Computed values

According to r2SCAN+rVV10, beta-tin selenide has a longest Se bond length in the first coordination shell of 3.008 angstrom.
At the DFT-r2SCAN level, LuInSc2Tl4Se8 (space group C2/m) (at 1 GPa) shows a longest Se bond length in the first coordination shell of 2.797 angstrom and a volume change of -2.035 %.
According to rVV10, SiMnSe4 (space group C2/m) (-1% biaxial strain in the (100) plane) has a longest Se bond length in the first coordination shell of 2.500 angstrom and a lattice strain perpendicular to the (100) planes of 1.606 %.
According to DFT-HSE06, Ag2HgSiSe3Te (space group Cm) (+1.5% biaxial strain in the (010) plane) has a longest Se bond length in the first coordination shell of 2.757 angstrom and a lattice strain perpendicular to the (010) planes of -1.441 %.
According to DFT-HSE06, Cd4SSe2Te (space group Amm2) (at 8 GPa) has a longest Se bond length in the first coordination shell of 2.592 angstrom and a volume change of -11.66 %.
At the HSE06+D3 level, TeSe (space group P1) (-1% uniaxial strain along [100]) shows a longest Se bond length in the first coordination shell of 2.591 angstrom.
At the r2SCAN+D3(BJ) level, C4H9NO2Se (space group P-1) shows a longest Se bond length in the first coordination shell of 1.468 angstrom.
At the r2SCAN+D3(BJ) level, HfZr2TaSe8 (space group P2/m) (+2.4% uniaxial strain along [100]) shows a longest Se bond length in the first coordination shell of 2.726 angstrom and a mean transverse strain ε_trans of -0.436 %.
According to DFT-r2SCAN, Y7Ni2TeSe (space group Imm2) (+0.5% uniaxial strain along [001]) has a longest Se bond length in the first coordination shell of 3.217 angstrom and a mean transverse strain ε_trans of -0.135 %.
At the r2SCAN+D3(BJ) level, LuSe5 (space group Cmcm) (+3% biaxial strain in the (010) plane) shows a longest Se bond length in the first coordination shell of 3.020 angstrom and a lattice strain perpendicular to the (010) planes of -2.674 %.
At the rev-vdW-DF2 level, VSnS2Se2 (space group Pm) (+3% biaxial strain in the (100) plane) shows a longest Se bond length in the first coordination shell of 2.723 angstrom and a lattice strain perpendicular to the (100) planes of -3.377 %.
At the rVV10 level, Zr2S3Se (space group Fmm2) (at 8 GPa) shows a longest Se bond length in the first coordination shell of 2.378 angstrom and a volume change of -7.070 %.
According to DFT-HSE06, CuBSSe (space group Cc) (at 8 GPa) has a longest Se bond length in the first coordination shell of 2.040 angstrom and a volume change of -6.361 %.
According to DFT-r2SCAN, Pd8TeSe (space group C2) (+1% biaxial strain in the (001) plane) has a longest Se bond length in the first coordination shell of 2.626 angstrom and a lattice strain perpendicular to the (001) planes of -1.649 %.
At the r2SCAN+D3(BJ) level, TiSe5 (space group Cmcm) (at 0.5 GPa) shows a longest Se bond length in the first coordination shell of 2.923 angstrom and a volume change of -1.675 %.
At the r2SCAN+rVV10 level, Zr2Pt2Se5Te3 (space group Pm) (-1.6% uniaxial strain along [100]) shows a longest Se bond length in the first coordination shell of 2.789 angstrom and a mean transverse strain ε_trans of 0.383 %.